compound, symmetry, system, theory, remark, energy of formation [eV/atom]
S2Se2VZr, P2/m, -, r2SCAN+D3(BJ), -, -1.26
AlRh5, P4/mmm, -, r2SCAN, -, -0.31
Co3Cu2Ni2, R3m, -, PBEsol, -, 0.04
Ag3Cd4Mg2Y3, Imm2, -, r2SCAN, -, -0.27
Mg3SSi, Imma, -, vdW-DF2, -, -0.59
RuPt, R-3m, -, TM, doubtful: it includes the strain energy of another functional's geometry, -0.01
chalcopyrite AgS2Tl, -, -, PET-MAD-S 1.6 (machine-learned potential), -, -0.26
Al2C3InN3Si3, P31m, -, HSE06, -, -0.65
VW3, Fm-3m, -, MACE-MPA-0 (machine-learned potential), -, -0.09
Hf2S4Te2V, C2/m, "sheet, 1L nanosheet", HSE06+D3(BJ), doubtful: it includes the strain energy of another functional's geometry, -1.17
NTaV, P3m1, -, r2SCAN+SOC, doubtful: it includes the strain energy of another functional's geometry, -0.94
MgPb2S2Se, P-3m1, -, HSE06, -, -0.84